DFT results

nonpolar o-phase (Pbcn) Hf0.5Zr0.5O2 (011) film with 8 layers of metal ions and vacuum on both sides, indexing cell: 4.9 × 5.7 × 5.2 Å, cation order: alternating Hf/Zr planes, H2O coverage: 2 per 38 Å² cell on each face
functional: r²SCAN on r²SCAN+rVV10 geometries
remark: not checked against measurements
energy of the crystal that it was cut from relative to the bulk monoclinic (P21/c) phase: 107.4 meV per cation

nonpolar o-phase (Pbcn) HfO2 (010) film with 6 layers of metal ions and vacuum on both sides, planes indexed using lattice constants 4.9, 5.7, 5.2 Å, after adsorption of 1 H2O on each face of the 25 Å² cell
functional: r²SCAN on r²SCAN+rVV10 geometries
remark: not checked against measurements
energy of the crystal that it was cut from relative to the bulk monoclinic (P21/c) phase: 92.7 meV per cation